DFT results

* gas-phase reaction Hf(NEtMe)(OMe)3 → Hf(OMe)3 + NEtMe: a collision-limit estimate on ωB97M-V//PBE0-D3(BJ) (remark: not checked against measurements) log10 of an upper bound on the high-pressure rate constant in s⁻¹ (200 °C) -21.1, log10 of an upper bound on the high-pressure rate constant in s⁻¹ (300 °C) -13.9, log10 of an upper bound on the high-pressure rate constant in s⁻¹ (400 °C) -8.8
* the reaction AlCpI2* → AlCpI* + I* on Al/Cu-terminated η2-CuAl(001) (axes b < c < a): RPBE//rev-vdW-DF2 (remark: the barrier may be too low, as DFT didn't follow the whole path) energy of the transition state relative to the gas-phase reactant -1.00 eV
* α-In$_{2}$Se$_{3}$-type monolayer Al$_{2}$SSe$_{2}$ (Se-Al-S-Al-Se, bottom to top), in a form with sixfold metals and the middle anion centred (AbCaB), on its own relaxed lattice: PBEsol (remark: not checked against measurements) energy relative to the polar form 203.38 meV per 5-atom cell
* the reaction CH4* → CH3* + H* on Si-terminated Mo3Si(110) precovered with 7.4 CH3 per nm², 1.35 nm² cell: RPBE//rev-vdW-DF2 (remark: the layer rearranges into a lower form than its reference; the layer has a lower arrangement that the search missed; the barrier may be too high, as the path starts above the reactants' lowest state; the layer rearranges into a higher form than its reference, and a lower one may exist) reverse activation barrier from the separately adsorbed products 0.48 eV